Calculated properties

r2SCAN+rVV10, from the Fermi surface predicts that Ge5Te4I (R-3m) has a ⟨ħω_p⟩ of 3.80 eV. r2SCAN, from the Fermi surface predicts that Au4Cd3Zn (Im-3m) has a ⟨ħω_p⟩ of 8.75 eV. r2SCAN+rVV10, from the Fermi surface gives HfSiTe (P4/nmm) a ⟨ħω_p⟩ of 3.68 eV. r2SCAN, from the Fermi surface predicts that V$_2$CAs MAX phase has a ⟨ħω_p⟩ of 4.05 eV. r2SCAN+rVV10, from the Fermi surface predicts that hafnium trifluoride (No. 221) has a ⟨ħω_p⟩ of 3.38 eV. r2SCAN, from the Fermi surface predicts that tetragonal tungsten disilicide (No. 139) has a ⟨ħω_p⟩ of 2.73 eV. When it is measured, the plasma energy is 1.8 eV (along c, optical). r2SCAN, from the Fermi surface gives tetragonal NiZn a ⟨ħω_p⟩ of 6.48 eV. PBEsol, from the Fermi surface gives LiNiPtSb (P4/nmm) a ⟨ħω_p⟩ of 5.10 eV.